First-principles data

At the r2SCAN-D4//ωB97X-D3(BJ) level, the splitting of CH(g) into atomic carbon and atomic hydrogen (remark: not checked against measurements) shows a dissociation energy at 0 K of 3.34 eV.
According to HSE06 on r2SCAN geometries, a Zn atom (with a share of the trapped electrons; neighbours O at 2.01, 2.05 and 2.05 Å; nearest metal Zn at 2.45 Å; 4.82 Å from the defect) at interstitial H (charge -1; as a hydroxyl; nearest metals Zn at 2.3 Å, Zn at 2.5 Å, Zn at 2.6 Å, In at 2.7 Å and Zn at 3.0 Å) in amorphous In-Zn mixed oxide with a molar In-to-Zn ratio of 1:3 (remark: such values missed their lab check; a learned potential made the glass; it may ionize in a larger cell; metals trap two of the electrons, and in HSE06 such forms are almost never as stable as charge +1) has a ⁶⁷Zn NMR quadrupolar coupling parameter C_Q of -11.7 MHz and an asymmetry parameter of the nuclear quadrupole interaction of 0.36.
At the scalar-relativistic CCSD(T) level, a single gas-phase pair of neutral Li and Bi atoms (lowest electronic state found, classical scattering by the repulsive part of the potential, by centre-of-mass energy) (remark: not checked against measurements) shows a momentum-transfer cross section at 100 eV of 2.49 Å², a momentum-transfer cross section at 300 eV of 1.34 Å², a momentum-transfer cross section at 1000 eV of 0.584 Å² and a momentum-transfer cross section at 3000 eV of 0.244 Å².
At the scalar-relativistic r2SCAN level, an isolated pair of neutral N and Ni atoms (lowest electronic state found, spin-unrestricted) shows a total spin squared ⟨S²⟩ at an interatomic distance of 0.125 Å of 0.76, a total spin squared ⟨S²⟩ at an interatomic distance of 0.15 Å of 0.77, a total spin squared ⟨S²⟩ at an interatomic distance of 0.2 Å of 0.77, a total spin squared ⟨S²⟩ at an interatomic distance of 0.25 Å of 0.77, a total spin squared ⟨S²⟩ at an interatomic distance of 0.3 Å of 0.77 and a total spin squared ⟨S²⟩ at an interatomic distance of 0.35 Å of 0.77.
According to hybrid DFT (HSE06), Si on Hf's site near the interface of HfO2 on Si(001) (4.1 Å into the amorphous HfO2 from interface 2, the lower (001) face of Si against HfO2, at a site bonded to 7 O, Fermi level at the VBM of Si, against Si and hcp Hf) (remark: one site in one model; not converged with the cell's size; a hybrid's energy for a metal is a doubtful reference; not checked against measurements) has a formation energy of the defect with charge q = 0 of 3.39 eV.
At the PBEsol ΔSCF on r2SCAN+rVV10 geometries level, an F atom (bonded to Al of the surface) of reacted XeF2 (split into Xe (with no bond to the surface) and 2 × F (on Al)) on a-Al2O3 functionalized with OH at 7.2 groups/nm² (coverage 0.90 per nm²) (remark: its lab check passed, but had no case like this; one small patch, and a learned potential made the glass; the surface is metastable, as it has a lower form; other products may be lower) shows a BE(F 1s) relative to E_vac of the surface prior to adsorption (single-line experimental calibration) of 689.81 eV.
At the CCSD(T)//ωB97X-D3(BJ) level, the gas-phase protolysis TaI5 + CH3OH → Ta(CH3O)I4 + HI (remark: the same calculation in ωB97M-V missed its lab check on transition metals' reaction enthalpies) shows an enthalpy change of the reaction at 298 K of -55.2 kJ/mol.
At the scalar-relativistic r2SCAN level, a single gas-phase pair of neutral As and Se atoms (lowest electronic state found, spin-unrestricted) shows a total spin squared ⟨S²⟩ at an interatomic distance of 0.6 Å of 3.76, a total spin squared ⟨S²⟩ at an interatomic distance of 0.7 Å of 0.78, a total spin squared ⟨S²⟩ at an interatomic distance of 0.8 Å of 0.77, a total spin squared ⟨S²⟩ at an interatomic distance of 0.9 Å of 0.76, a total spin squared ⟨S²⟩ at an interatomic distance of 1 Å of 0.76 and a total spin squared ⟨S²⟩ at an interatomic distance of 1.1 Å of 0.76.
According to r2SCAN-D4//ωB97X-D3(BJ), the gas-phase ion-pair formation e⁻ + ZnH(NEtMe) → ZnH⁻ + NEtMe⁺ (rearranged) + e⁻ (remark: not checked against measurements) has a thermodynamic energy threshold E_thr at 0 K of 7.43 eV.
At the transition-state theory on rev-vdW-DF2//r2SCAN+rVV10 level, the reaction O-H* + MoCl5 → O-MoCl4* + HCl at a full inhibitor layer of butanethiol (bound by BuSH + OH* → C4H9S* + H2O; 2.7 per nm²), less one molecule per cell, on amorphous TiO2 with 4.1 OH per 100 Å² of surface (1.46 nm² cell, gas at 10 Pa) (remark: not checked against measurements; from a constrained structure, not a true saddle; one patch of a glass that a learned potential made; other bonds change too; the separated products may be too high; the true top may be higher; with estimated vibrations) shows a common logarithm of the net per-site reaction rate in s⁻¹ at 250 °C, competition from other reactions ignored of -0.8, a common logarithm of the net per-site reaction rate in s⁻¹ at 400 °C, competition from other reactions ignored of -0.5 and a common logarithm of the net per-site reaction rate in s⁻¹ at 550 °C, competition from other reactions ignored of -0.6.
According to DFT (r2SCAN), a Ga atom (bonded to 5 O at 1.87 to 2.04 Å) in amorphous indium gallium zinc oxide with an atomic ratio of In:Ga:Zn = 2:1:2 (defect-free, quenched sample 2) (remark: such values missed their lab check; a learned potential made the glass) has a ⁷¹Ga quadrupole coupling constant (C_Q) of 13.1 MHz and an asymmetry parameter of the nuclear quadrupole interaction of 0.86.
At the B2GP-PLYP-D3(BJ)//ωB97X-D3(BJ) level, gaseous SbOF2 (name: difluorooxoantimony) (remark: not checked against measurements) shows a first vertical ionization energy of 11.71 eV, a vertical electron affinity of 3.57 eV, an adiabatic electron affinity (EA_a) of 3.96 eV and an anion vertical detachment energy of 4.35 eV.
According to DFT (PBEsol), a free-standing (111) nanofilm (thickness 1.4 nm) of cubic Co (space group Fm-3m, cubic) (7 atomic layers) has a density of states at the Fermi level of 1.42 states/(eV atom).
At the r2SCAN-D4//ωB97X-D3(BJ) level, the gas-phase dissociative ionization e⁻ + MoCpMe(CO) → MoCp(CO) + CH3⁺ + 2 e⁻ (remark: not checked against measurements; a ground state's spin is unsure) shows a thermodynamic energy threshold E_thr at 0 K of 12.53 eV.
At the rev-vdW-DF2 level, H on Se's site in free-standing monolayer 2H-WSe2 (remark: a lower bound, as the guest's own compounds aren't counted; not checked against measurements) shows a defect formation energy in the neutral charge state, W-rich limit, H2 gas as the H reservoir of 1.80 eV and a defect formation energy in the neutral charge state, Se-rich limit, H2 gas as the H reservoir of 2.54 eV.
According to HSE06-D3(BJ)//r2SCAN+rVV10, the reaction H* + H* → H2(g) (recombinative desorption) at facing atoms of two dimer rows (Si-H and Ge-H) on otherwise clean Si(001)-2×1 (2.36 nm² cell) (remark: not checked against measurements; a bare dimer is flat rather than buckled in some state; a state with two lone dangling bonds may have a lower, spin-polarized form; its electronic state is in doubt) has a ΔE(ads. products), pre-desorption reaction energy of 1.82 eV.
At the PBE0-D3(BJ) level, gaseous YCl2(OH) shows a permanent electric dipole moment of 3.10 D, an E_HOMO of -8.71 eV, a calculated ε_LUMO − ε_HOMO of 6.38 eV, an E_ZPE of 37.8 kJ/mol, an entropy at 298 K and standard pressure of 350 J/(mol K) and a harmonic wavenumber of the most intense infrared absorption of 660 cm-1.
According to HSE06 on r2SCAN geometries, an O atom (bonded to 1 In, 1 Ga and 1 Zn; 3.02 Å from the defect) at an O vacancy holding two H (charge +2; as one H on metal and a hydroxyl; the missing O was bonded to 2 Ga and 1 Zn; nearest metals Ga at 2.0 Å, Zn at 2.1 Å, Ga at 2.5 Å, Ga at 3.1 Å and In at 3.4 Å) in amorphous-phase InGaZnO4 (remark: such values missed their lab check; a learned potential made the glass) has a C_Q (e²qQ/h) of ¹⁷O of 4.10 MHz.
At the B3LYP-D4/C-PCM level, the 2nd Si-N scission intermediate (Si nitride model cluster: Si(NH2)2F-NH2, etching species: OH⁻, solvent: water) (3 further explicit waters, etchant at 1 mol/L, associative path; at this point: adduct) shows an interatomic distance r(Si-N) for the bond to the departing group of 1.728 angstrom, an internuclear separation R(Si–O) of the new bond of 1.663 angstrom and an angle between the newly formed bond and the leaving-group bond of 119 °.
At the DFT (r2SCAN) level, the fcc Cu(111) / 3 H atoms per nm² / fcc Cu(111) junction (listed from the bottom up, close-packed rows parallel, the two leads aligned) (remark: this method missed its lab check; an idealized interface) shows a work of separation W_sep at the weakest plane of 2.77 J/m².
According to CCSD(T)//ωB97X-D3(BJ), gaseous GeFBr3 (name: tribromofluorogermane) (remark: not checked against measurements) has an adiabatic ionisation potential (AIP) of 10.73 eV, a vertical electron affinity of 0.91 eV, an adiabatic electron affinity (EA_a) of 2.08 eV and an anion vertical detachment energy of 3.34 eV.
At the RPBE level, monoclinic Ga2O3 (space group C2/m, monoclinic) (β-gallia-type structure, axes b < c < a, β = 104°, in tension along [010], other stresses relaxed) (remark: past the first instability in r2SCAN) shows a true tensile stress at 10% strain of 15.8 GPa, a true tensile stress at 12.5% strain of 17.7 GPa, a true tensile stress at 15% strain of 18.3 GPa, a true tensile stress at 17.5% strain of 18.3 GPa and a true tensile stress at 20% strain of 16.5 GPa.
According to harmonic transition-state theory on optB88-vdW//rev-vdW-DF2, the surface reaction CH3CH2CH3_ads → CH3CH2CH2_ads + H_ads on NiAl(110), Al/Ni termination (remark: the same calculation in rev-vdW-DF2 missed its lab check on barriers) has a decadic logarithm of the forward rate coefficient in s⁻¹ at 200 °C of -2.2, a decadic logarithm of the forward rate coefficient in s⁻¹ at 300 °C of 0.2, a decadic logarithm of the forward rate coefficient in s⁻¹ at 400 °C of 2.0, a log10 of the reverse reaction rate per site in s⁻¹ at unit coverages and 300 °C of 7.1 and a log10 of the reactive uptake coefficient per gas-surface collision at T = 300 °C of -11.9.
According to CCSD(T)//ωB97X-D3(BJ), the gas-phase ion-pair formation e⁻ + Si(O)MeCl → Si(O)Me⁺ + Cl⁻ + e⁻ (remark: not checked against measurements) has a thermodynamic energy threshold E_thr at 0 K of 9.16 eV.